HSE06 on r2SCAN+rVV10 geometries predicts that Er-substituted polar orthorhombic HfO2 with Er on 6.25% of cation sites and 1.56% of the O sites vacant to compensate it (film orientation (001), biaxial strain 0%, one Hf30Er2O63 SQS, switching path: uniform, polar ↔ spacer layer swap) (remark: 4f levels left out) has a calculated energy band gap (at the transition state) of 5.46 eV. HSE06 on r2SCAN+rVV10 geometries gives Y-substituted polar orthorhombic HfO2 with Y on 6.25% of cation sites and 1.56% of the O sites vacant to compensate it (ε = +2% (biaxial), (111) film, Hf30Y2O63 SQS supercell, uniform P reversal, oxygen moving across the cation planes via a Pbcm structure) a calculated energy band gap (at the transition state) of 4.93 eV. HSE06 on r2SCAN+rVV10 geometries gives SrTiO3 in the perovskite structure with 2 Na and 2 Nb substituting for Sr and Ti, respectively, per 8 f.u. (SQS, no configurational averaging, zero stress, space group: P1) (remark: not checked against measurements; functionals give different space groups) a calculated energy band gap of 3.45 eV. HSE06 on r2SCAN+rVV10 geometries predicts that Ga-substituted polar orthorhombic ZrO2 with Ga on 6.25% of cation sites and 1.56% of the O sites vacant to compensate it (film orientation (111), biaxial strain 0%, one Zr30Ga2O63 SQS, switching path: uniform, polar ↔ spacer layer swap) has a calculated energy band gap (at the transition state) of 5.17 eV. HSE06 on r2SCAN+rVV10 geometries gives Pca21-phase HfO2 doped with 3.12% La and 3.12% Y (cation-site basis) and containing 1.56% compensating O vacancies (O-site basis) (fully relaxed, single Hf30LaYO63 SQS) (remark: not checked against measurements) a calculated energy band gap (counting any defect levels) of 5.03 eV. LDA gives Ca/O co-substituted zinc-blende AlN with cation-site Ca and anion-site O fractions of 2.08% and 2.08% respectively (fully relaxed, single Al47CaN47O SQS) (remark: the same calculation in HSE06 missed its lab check) a calculated energy band gap (counting any defect levels) of 2.71 eV. HSE06 on r2SCAN+rVV10 geometries predicts that tetragonal (P42/nmc) ZrO2:Sc with Sc at a cation-site fraction of 12.5% and compensating V_O at an O-site fraction of 3.12% (Zr28Sc4O62 SQS supercell, one configuration, matched to the polar phase's (111) plane at +2% biaxial strain, own lowest-energy orientation) (remark: not checked against measurements; the tetragonal cell is distorted, and is tetragonal only on average) has a calculated energy band gap (counting any defect levels) of 5.56 eV. HSE06 on r2SCAN+rVV10 geometries predicts that a 6-layer stack of BN in Ab Bc Ab Ca Ab Bc stacking (stacking order: bottom → top, anions: uppercase) (remark: not checked against measurements) has a calculated energy band gap of 5.53 eV. HSE06 on r2SCAN+rVV10 geometries gives Be-substituted polar orthorhombic ZrO2 with Be on 3.12% of cation sites and 1.56% of the O sites vacant to compensate it (ε = -2% (biaxial), (111) film, Zr31BeO63 SQS supercell, uniform P reversal, oxygen moving across the cation planes via a Pbcm structure) a calculated energy band gap (at the transition state) of 4.69 eV. HSE06 on r2SCAN+rVV10 geometries gives a 4-layer stack of GaSe in AbbA BccB AbbA BaaB stacking (sites lettered from the bottom, anions in capitals) (remark: not checked against measurements) a calculated energy band gap of 2.13 eV. HSE06 on r2SCAN+rVV10 geometries predicts that sphalerite-structure GaN:(Li,Ti) with 8.33 at.% Li and 16.7 at.% Ti relative to all cations (fully relaxed, single Ga36Ti8Li4N48 SQS) (remark: this method missed its lab check) has a calculated energy band gap (counting any defect levels) of 1.51 eV. HSE06 on r2SCAN+rVV10 geometries predicts that polar orthorhombic (Pca21) ZrO2 with Ca on 6.25% of the cation sites and Mo on 6.25% of the cation sites (stress-free, one quasi-random Zr28Ca2Mo2O64 cell, uniform polarization reversal with the polar and spacer layers swapping roles) has a calculated energy band gap (at the transition state) of 3.31 eV. HSE06 predicts that tetragonal (P42/nmc) HfO2 with Al on 3.12% of the cation sites, Y on 3.12% of the cation sites and compensating vacancies on 1.56% of the O sites (stress-free, one quasi-random Hf30AlYO63 cell) (remark: not checked against measurements; the tetragonal cell is distorted, and is tetragonal only on average) has a calculated energy band gap (counting any defect levels) of 6.10 eV. HSE06 on r2SCAN+rVV10 geometries gives antipolar orthorhombic (Pbca) ZrO2 co-doped with 12.5 cat.% Sc and 6.25 cat.% W (fully relaxed, single Zr26Sc4W2O64 SQS) (remark: not checked against measurements) a calculated energy band gap (counting any defect levels) of 3.75 eV. HSE06 on r2SCAN+rVV10 geometries predicts that layered hexagonal (held flat) AlN with As on 4.17% of the anion sites (no applied stress or strain, modeled with an Al48N46As2 cell) (remark: this method missed its lab check) has a calculated energy band gap (counting any defect levels) of 3.34 eV. HSE06 on r2SCAN+rVV10 geometries predicts that Hf0.5Zr0.5O2 in the polar orthorhombic phase (space group Pca2_1, No. 29) with uncompensated V_O on 1.56% of O sites (ε = +2% (biaxial), (001) film, Hf16Zr16O63 SQS supercell, uniform P reversal, oxygen moving across the cation planes via a Pbcm structure) has a calculated energy band gap (at the transition state) of 2.56 eV. HSE06 on r2SCAN+rVV10 geometries predicts that Pca2_1 Hf0.5Zr0.5O2:Sr with 3.12% Sr on the cation sublattice and 1.56% compensating plus 1.56% uncompensated V_O on the O sublattice (no applied stress, Zr16Hf15SrO62 quasirandom supercell (one configuration), homogeneous reversal via polar-spacer layer interchange) has a calculated energy band gap (at the transition state) of 2.08 eV. HSE06 on r2SCAN+rVV10 geometries predicts that wurtzite AlN alloyed with Y at 8.33% of the cation sites (ε = 0% (biaxial), (0001) film, Al44Y4N48 SQS supercell, collective wurtzite-to-wurtzite inversion via the layered-hexagonal geometry) has a calculated energy band gap (at the transition state) of 3.81 eV. PBEsol gives antipolar orthorhombic (Pbca) ZrO2 doped with 6.25 cat.% La, charge-compensated by oxygen vacancies on 1.56% of the O sites (Zr30La2O63 SQS supercell, one configuration, matched to the polar phase's (111) plane at +2% biaxial strain, own lowest-energy orientation) (remark: not checked against measurements) a calculated energy band gap (counting any defect levels) of 3.65 eV. HSE06 on r2SCAN+rVV10 geometries predicts that wurtzite GaN co-doped with Mg (16.7% of cation sites) and Ti (16.7% of cation sites) ((0001) film, ε_xx = ε_yy = +2%, single SQS cell (Ga32Mg8Ti8N48), lowest unconstrained switching pathway found, 48 f.u. switched) has a calculated energy band gap (at the transition state) of 2.83 eV. HSE06 on r2SCAN+rVV10 geometries gives a vertical stack of monolayer PtSe2 (top) and polar monolayer CuBiP2S6 (bottom) (√3×√3 overlayer rotated by 30° on a 1×1 polar layer strained to match it, the polar layer's out-of-plane polarization pointing away from PtSe2, which sits on the face lacking Cu) (remark: not checked against measurements) a calculated energy band gap of 1.91 eV. HSE06 on r2SCAN+rVV10 geometries gives O-doped layered hexagonal AlN, held flat, with O on 6.25% of anion sites and 2.08% of cation sites vacant for compensation (clamped to the wurtzite phase's (0001) plane at +2% biaxial strain, Al47N45O3 cell) (remark: this method missed its lab check) a calculated energy band gap (counting any defect levels) of 4.94 eV. HSE06 on r2SCAN+rVV10 geometries predicts that a vertical stack of monolayer SnSe2 (top) and polar monolayer CuBiP2Se6 (bottom) (cells: √3×√3 on 1×1, rotation: 30°, strained to fit: polar layer, its dipole: toward SnSe2, its contact side: with Cu) (remark: not checked against measurements) has a calculated energy band gap of 1.11 eV. HSE06 on r2SCAN+rVV10 geometries gives perovskite SrHfO3 with 2 K for Sr and 1 O vacancy in 8 formula units (lowest arrangement found, stress-free, space group Pm) (remark: not checked against measurements) a calculated energy band gap of 4.20 eV. HSE06 on r2SCAN+rVV10 geometries predicts that polar orthorhombic (Pca21) Hf0.5Zr0.5O2 with Zn on 3.12% of the cation sites and compensating vacancies on 1.56% of the O sites ((111) film at 0% biaxial strain, one quasi-random Zr16Hf15ZnO63 cell, uniform polarization reversal through the tetragonal structure) has a calculated energy band gap (at the transition state) of 5.47 eV. HSE06 on r2SCAN+rVV10 geometries gives P42/nmc ZrO2 with 1.56% of the anion sites occupied by N and 1.56% by H (no applied stress or strain, modeled with a Zr32O62NH cell) (remark: not checked against measurements) a calculated energy band gap (counting any defect levels) of 5.07 eV. HSE06 on r2SCAN+rVV10 geometries predicts that Pca2₁ ZrO2 ((101)-oriented film at -3% biaxial strain, lowest unconstrained polarization-switching path found for 32 formula units) has a calculated energy band gap (at the transition state) of 5.75 eV. LDA predicts that monoclinic P21/c HfO2 co-doped with Y (12.5%) and Mo (6.25%) on the cation sublattice (fully relaxed, single Hf26Y4Mo2O64 SQS) (remark: not checked against measurements) has a calculated energy band gap (counting any defect levels) of 1.69 eV. r2SCAN predicts that antipolar orthorhombic (Pbca) HfO2 doped with 6.25 cat.% Sc, charge-compensated by oxygen vacancies on 1.56% of the O sites (Hf30Sc2O63 SQS supercell, one configuration, matched to the polar phase's (001) plane at -2% biaxial strain, own lowest-energy orientation) (remark: not checked against measurements) has a calculated energy band gap (counting any defect levels) of 4.09 eV. HSE06 on r2SCAN+rVV10 geometries gives wurtzite Al0.75Sc0.25N co-doped with Ca (8.33% of cation sites) and Zr (8.33% of cation sites) (stress-free, one Al28Sc12Zr4Ca4N48 SQS, most favourable unconstrained ferroelectric reversal path identified in a cell of 48 f.u.) a calculated energy band gap (at the transition state) of 3.24 eV. HSE06 on r2SCAN+rVV10 geometries gives tetragonal (P42/nmc) ZrO2:Tm with Tm at a cation-site fraction of 18.8% and compensating V_O at an O-site fraction of 4.69% (fully relaxed, single Zr26Tm6O61 SQS) (remark: not checked against measurements; nearer to cubic than to tetragonal; 4f levels left out) a calculated energy band gap (counting any defect levels) of 5.41 eV. HSE06 on r2SCAN+rVV10 geometries predicts that Pca2₁ Hf0.5Zr0.5O2 (film orientation (011), biaxial strain -1%, one Hf16Zr16O64 SQS, switching path: uniform, polar ↔ spacer layer swap) has a calculated energy band gap (at the transition state) of 6.02 eV.